Simulation summary

Q: What does MACE-MPA-0 (machine-learned potential) give for Au2ZnSnTe4 (space group I-42m)?
A: The wavenumber of the lowest-lying optical phonon at the Brillouin zone centre (negative if imaginary) is 24.07 cm⁻¹.

Q: What does PBE give for Ba2ZrTiO6 (space group P4mm) (constrained to the Pb2ZrTiO6 lattice)?
A: The wavenumber of the lowest-lying optical phonon at the Brillouin zone centre (negative if imaginary) is -83.42 cm⁻¹, the one-third of the trace of the high-frequency dielectric tensor is 5.132, the static refractive index n(0) averaged over directions is 2.265 and the refractive index difference ne − no is -0.134.

Task: estimate the MACE-MPA-0 (machine-learned potential) result for Ta3Sb2 (space group R-3m).
Answer: wavenumber of the lowest-lying optical phonon at the Brillouin zone centre (negative if imaginary) 31.79 cm⁻¹

Q: What does r²SCAN give for YSc2N3 (space group Immm) (at a pressure of 4 GPa)?
A: The wavenumber of the lowest-lying optical phonon at the Brillouin zone centre (negative if imaginary) is 182.7 cm⁻¹.

Q: What does rev-vdW-DF2 give for tetragonal BiOBr (under uniaxial strain of +1.5% in the [100] direction)?
A: The wavenumber of the lowest-lying optical phonon at the Brillouin zone centre (negative if imaginary) is 59.21 cm⁻¹.

Q: What does PET-MAD-S 1.6 (machine-learned potential) give for Hf2TiCN2 (space group Pm)?
A: The wavenumber of the lowest-lying optical phonon at the Brillouin zone centre (negative if imaginary) is 105.8 cm⁻¹.

Q: What does PET-MAD-S 1.6+D3(BJ) (machine-learned potential) give for LaOBiS2 (space group P4/nmm) (+0.75% uniaxial strain along [110])?
A: The wavenumber of the lowest-lying optical phonon at the Brillouin zone centre (negative if imaginary) is -27.47 cm⁻¹.

Task: estimate the SevenNet-0 (machine-learned potential) result for HfTi3S8 (space group P-4m2).
Answer: wavenumber of the lowest-lying optical phonon at the Brillouin zone centre (negative if imaginary) -30.16 cm⁻¹

Q: What does PET-OMat-S (machine-learned potential) give for NaCuCr2F8 (space group Immm)?
A: The wavenumber of the lowest-lying optical phonon at the Brillouin zone centre (negative if imaginary) is 81.80 cm⁻¹.

Task: estimate the PET-OMat-S (machine-learned potential) result for GdB3C3 (space group R3m).
Answer: wavenumber of the lowest-lying optical phonon at the Brillouin zone centre (negative if imaginary) 140.0 cm⁻¹

Q: What does PET-MAD-S 1.6 (machine-learned potential) give for TaC (space group P-6m2) (on the lattice of MoC)?
A: The wavenumber of the lowest-lying optical phonon at the Brillouin zone centre (negative if imaginary) is 504.3 cm⁻¹.

Q: What does PBE give for PbLi2Sn (space group Fm-3m)?
A: The wavenumber of the lowest-lying optical phonon at the Brillouin zone centre (negative if imaginary) is -25.19 cm⁻¹.

Q: What does PBE give for Ba2H3NSe6 (space group P-62m)?
A: The wavenumber of the lowest-lying optical phonon at the Brillouin zone centre (negative if imaginary) is -51.51 cm⁻¹.

Task: estimate the PBEsol+D3 result for S (space group P3221) ((0001) in-plane biaxial strain of -0.75%).
Answer: wavenumber of the lowest-lying optical phonon at the Brillouin zone centre (negative if imaginary) 18.76 cm⁻¹

Task: estimate the GFN1-xTB (tight binding) result for SnSi2Ge3 (space group Imm2) (under uniaxial strain of +1% in the [001] direction).
Answer: wavenumber of the lowest-lying optical phonon at the Brillouin zone centre (negative if imaginary) 52.09 cm⁻¹

Q: What does LDA give for an ultrathin sheet of GeSe (uniaxial strain of +1.2% parallel to the shortest primitive vector)?
A: The wavenumber of the lowest-lying optical phonon at the Brillouin zone centre (negative if imaginary) is 58.43 cm⁻¹.